DFT results

Task: estimate the r2SCAN+D3(BJ) result for monoclinic CaClI [C2/m].
Answer: lowest optical-branch frequency at the BZ center (negative for an imaginary mode) 43.08 1/cm

Q: What does PET-OMAD-S (machine-learned potential) give for Sc2RuIr [Fm-3m]?
A: The longitudinal wave velocity of the polycrystalline aggregate is 4.993 km/s, the transverse sound velocity vt of the polycrystalline aggregate is 2.665 km/s and the ΘD (elastic) is 351.9 K.